## TaWMoSe<sub>6</sub> [Cm, #8]
r2SCAN results
DOS within ~0.4 eV of E<sub>F</sub>: 0.339 states/eV per atom

## AuSbTe [C2/c, #15], (110) facet, 4.2 Å thick layer
PBEsol results
γ<sub>surf</sub>: 0.23 J m⁻²

## Ni2CuAl4 [R-3m], (11-20) surface, 8.1 Å film
PBEsol results
electron work function: 4.64 eV

## IrNi3Se8 [P-3m1], sheet, 1 layer
vdW-DF-cx results
calculated energy gap: 0.00 eV

## Cd6SO5 [R3]
r2SCAN results
formation energy per atom: -1.09 eV per atom

## Nb3Ir [Pm-3n], Bi substituting for Ir, 1 in 8
r²SCAN+SOC results
substitution energy E<sub>sub</sub>: 2.88 eV

## LiSrBO3 [P21/c], Ga substituting for B, 1 in 4
SevenNet-0 (machine-learned potential) results
substitution energy E<sub>sub</sub>: 3.62 eV

## ordered Ba<sub>0.25</sub>Sr<sub>0.75</sub>S [P4/mmm, #123], (110) facet, 12.2 Å thick layer
r²SCAN+D3(BJ) results
VBM depth below vacuum: 4.49 eV

## Cs2NbBr2I4 [I4/mmm], neutral Nb vacancy, 36-atom cell, from the pure elements
PET-OMAD-S (machine-learned potential) results
formation energy: 3.68 eV

## RhGa<sub>3</sub> [P4<sub>2</sub>/mnm, #136], (100) facet, 16.2 Å thick layer
r2SCAN results
DOS within ~0.2 eV of E<sub>F</sub>: 0.307 states/eV per atom

## ZrTa<sub>3</sub>C<sub>4</sub> [I4/mmm, #139]
r2SCAN results
DOS within ~0.4 eV of E<sub>F</sub>: 0.284 states/eV per atom

## SrScPt<sub>2</sub>Ga<sub>2</sub> [P-3m1, #164]
N12 results
calculated energy gap: 0.00 eV

## Ca5RhPd4 [P4/mmm], (110) surface, 7.4 Å film
PBEsol results
γ<sub>surf</sub>: 0.94 J m⁻²

## V4W5 [C2/m], (010) surface, 6.5 Å film
HSE06 results
remark: doubtful: it includes the strain energy of another functional's geometry
γ<sub>surf</sub>: 3.51 J m⁻²

## TaW<sub>2</sub>MoN<sub>4</sub> [P-6m2, #187], (11-20) facet, 7.1 Å thick layer
HSEsol+SOC results
electron work function: 4.35 eV

## InAl<sub>2</sub>NAs<sub>2</sub>, (11-20)-cut slab, about 8 Å thick, orientation given in the ordered crystal's axes, with phosphorus in place of the outermost arsenic
r2SCAN results
calculated energy gap: 1.19 eV

## In3Al3PSb5 [P3m1]
r2SCAN results
calculated energy of the lowest unoccupied state relative to the highest occupied state: 0.032 eV

## Tl<sub>2</sub>PdHg<sub>2</sub>Cl<sub>8</sub> [C2/m, #12], Cd<sub>Tl</sub> defect, sublattice concentration 1/4
TASK results
remark: doubtful
total magnetic moment per cell: 0.994 μB
maximum local spin moment: 0.471 μB

## IrNiSi [F-43m], Sb substituting for Si, 1 in 8
r²SCAN+SOC results
substitution energy E<sub>sub</sub>: 2.37 eV

## Y6PdIn2 [P-62m], neutral In interstitial, 27-atom cell, from the pure elements
r2SCAN results
formation energy: -0.05 eV

## LiGaSi<sub>2</sub>O<sub>6</sub> clinopyroxene [C2/c, #15], (001) facet, 7.4 Å thick layer
HSE06 results
average nearest-neighbor distance: 1.666 Å
distance between the top and bottom atomic planes of the slab: 6.900 Å
shortest interatomic distance: 1.550 Å

## RaGaAs [P3m1, #156], (11-20) facet, 8.7 Å thick layer
HSE06 results
VBM depth below vacuum: 3.21 eV

## Hf2TaSe4Te2 [C2/m], sheet, 2 layers
rVV10 results
energy of cleavage: 0.41 J m⁻²

## GeSi<sub>3</sub>C<sub>3</sub>Sn [P3m1, #156], P<sub>Si</sub> defect (site 2 of 6), P doping level: 16.7%
LDA results
DOS within ~0.4 eV of E<sub>F</sub>: 0.155 states/eV per atom